| Formula | Symmetry | System | Theory | Remark | Calculated band gap [eV] |
|---|---|---|---|---|---|
| Pu2Zn3Pd | R-3m | - | HSE06 | not the ground state | 0.0 |
| CaMgPt2Al | I-4m2 | (100) surface, 12.3 Å film | HSE06 | - | 0.0 |
| Na₄TlI₅ | No. 71 | (010) surface, 13.2 Å thick film | MS-B86bl | - | 3.7 |
| Zr₂ScRhCu₂Al₃ | No. 38 | - | r²SCAN+rVV10 | - | 0.0 |
| IrW₃O₈ | No. 71 | - | vdW-DF-cx | - | 0.0 |
| InAu2SbBi2 | Cm | - | HSEsol | - | 0.0 |
| ZnHgGe2P2As2 | P1 | - | LC-ωPBE | - | 5.4 |
| WNi₂ | No. 191 | - | r²SCAN | - | 0.0 |
| Mo₂S₂SeTe | No. 6 | freestanding sheet, 1 ML | r²SCAN | - | 1.5 |
| ordered Sn₀.₅Ge₀.₅O₂ | No. 12 | - | GGA-PBEsol | - | 2.2 |
| MnCuGa | - | (11-20) film, about 8 Å thick, with Ni for the outermost Cu | HSE06 | - | 0.0 |
| Mn₃Fe | - | (0001)-cut slab, t_film ≈ 12 Å, surface ∥ parent {0001}_hex, Sn replacing the outermost Fe | HSE06 | - | 0.0 |